DFT results

* BaSrZr2O6 (P4/mmm), in the BaSrTi2O6 lattice: PBEsol mean distance to the closest neighbouring atom 2.118 Å, mean bond length between the Zr site and its 6 nearest neighbours 1.965 Å
* MoCrC2Se2 (P2/m): PBEsol formation energy per atom 0.57 eV per atom
* SnCSi (Cm): PBE density 4.733 g cm⁻³, mean distance to the closest neighbouring atom 2.056 Å, a-axis length 11.18 Å, lattice parameter b 3.236 Å, c 6.445 Å, β (conventional cell) 107.2 °
* K2NbSbO6 (Fm-3m): LAK (remark: doubtful: it includes the strain energy of another functional's geometry) formation energy per atom -2.33 eV per atom